Simulation summary

We ran PBEsol on orthorhombic ordered Ca0.5Sr0.5SnO3 (Amm2, no. 38) and found that its density is 5.754 g/cm³, its mean distance to the nearest neighbour is 2.120 Å, its lattice constant a is 8.078 Å, its lattice constant b is 5.705 Å, its lattice constant c is 5.776 Å and its shortest distance from Sn to another atom is 2.010 Å.
When trigonal TaNbC (P3m1, no. 156) (P3m1 atomic arrangement with 17% mixed pairs) is calculated with r2SCAN, the density is 11.33 g/cm³, the mean distance to the nearest neighbour is 2.194 Å, the lattice constant a is 3.123 Å and the lattice constant c is 14.88 Å.
We ran PBEsol on trigonal LuGaO3 (P3m1, no. 156) ((0001) in-plane biaxial strain of -2.4%) and found that its density is 8.175 g/cm³, its shortest distance from Ga to its first shell of neighbours is 1.834 Å, its longest distance from Ga to its first shell of neighbours is 1.905 Å and its strain normal to the (0001) plane is 4.590 %. In experiments on unstrained LuGaO3 (phase not stated), the density is 8.8 g/cm³.
We ran PBE+D3(BJ) on monoclinic AsSb3Se3Te3 (Cm, no. 8) and found that its density is 6.199 g/cm³, its mean distance to the nearest neighbour is 2.707 Å, its lattice constant a is 14.35 Å, its lattice constant b is 4.032 Å, its lattice constant c is 9.831 Å and its β of the conventional cell is 93.39 °.